formula	space group	method	isochoric specific heat at 298 K [J/(g K)]
Mg2FeNbO6	R3	r2SCAN+U	0.637
NaGaH4	Cmcm, #63	r2SCAN	0.868
Cs2Hg3Ge2S8	P-1, #2	r2SCAN+rVV10	0.271
Ca2(Se2O5)(SeO3)	P-1, #2	r2SCAN	0.562
ordered In0.5Al0.5Sb	P-4m2, #115	r2SCAN+rVV10	0.243
Na2S2O8	P-1, #2	r2SCAN	0.841
CdP2O6	C2/c, #15	r2SCAN	0.537
C12H24Cl2CuMn2N4O8	P-1, #2	r2SCAN+rVV10	0.896